{"compound": "α-cristobalite SiO2(101) with 4.9 NH2 per nm²", "system": "band of the antisymmetric C-H stretch of CH3 bonded to N (the lower in wavenumber of 2 such; 3 modes per cell) at the reacting site after the step N-H* + Hf(NEtMe)4 → N-Hf(NEtMe)3* + HNEtMe, 1.6 nm² cell", "method": "rev-vdW-DF2", "remark": "not checked against measurements; one of several forms of this termination; the product may have lower forms", "IR band intensity per simulation cell (electric field along the surface normal) [km/mol]": 20}
{"compound": "(NH2 + H)/Si(100)-(2×1) with one pair on every dimer and all pairs oriented alike along the row", "system": "band of the bend of SiH bonded to three Si (2 modes per cell) at the reacting site before the step N-H* + SiMe3(NMe2) → N-SiMe3* + HNMe2, 1.2 nm² cell", "method": "DFT-PBEsol", "remark": "not checked against measurements; rough, from few k-points", "total in-plane IR intensity per cell (both components added) [km/mol]": 570}